Crystal; System; Method; Remark; Result
I-covered Rh(100) at a coverage of 10.5 I atoms/nm², starting from the clean surface; in-plane supercell area: 1.15 nm2; r2SCAN+rVV10; "a rebuilt layer, which a real surface needn't reach; its electronic state is in doubt; r2SCAN+rVV10's magnetism here may be an artefact"; "average Bader charge before modification on lifted surface Rh bonded to 5 added I -0.04 e; mean Bader charge of lifted surface Rh bonded to 5 I from the added atoms, after modification 0.25 e"
HBr/a-Al2O3 (coverage 9.9 nm⁻², clean starting surface); in-plane supercell area: 1.11 nm2; r2SCAN+rVV10; "a rebuilt layer, which a real surface needn't reach; one patch of a glass that a learned potential made"; "average Bader charge before modification on lifted surface O bonded to 1 added H -1.69 e; mean Bader charge of lifted surface O bonded to 1 H from the added atoms, after modification -1.53 e; ⟨d(O–Al)⟩ before modification (unbroken back bonds, lifted surface O bound to 1 added H) 1.685 angstrom; mean interatomic distance r(O–Al) in the modified structure for intact back bonds of outward-displaced surface O coordinated by 1 added H 1.834 angstrom"
initially bare anatase TiO2(001), after replacing 5.5 O per nm² by S; 1.28 nm² cell; r2SCAN+rVV10; the starting surface has a lower form; "pre-modification mean Bader charge of surface Ti that becomes bonded to 2 added S 2.29 e; mean Bader charge of surface Ti bonded to 2 added S, after modification 2.09 e; average backbond length to O before the modification for surface Ti bound to 2 of the added S (intact backbonds only) 1.932 angstrom; post-modification average Ti–O back-bond distance (unbroken bonds) at surface Ti sites with 2 added S 1.947 angstrom"
rearranged NH2/NH-terminated amorphous Si3N4 after adsorption of 0.9 HCl/nm²; in-plane supercell area: 1.16 nm2; r2SCAN+rVV10; "a rebuilt layer, which a real surface needn't reach; one patch of a glass that a learned potential made; the starting surface has a lower form"; "pre-modification mean Bader charge of surface N that becomes bonded to 1 added H -2.41 e; mean Bader charge of surface N bonded to 1 added H, after modification -2.04 e"
initially bare tetragonal SrTiO3(001), TiO2-ended, after replacing 2.5 O per nm² by S; 1.21 nm² cell; r2SCAN+rVV10; a rebuilt layer, which a real surface needn't reach; "average Bader charge before modification on lifted surface Sr bonded to 2 added S 1.62 e; mean Bader charge of lifted surface Sr bonded to 2 S from the added atoms, after modification 1.61 e"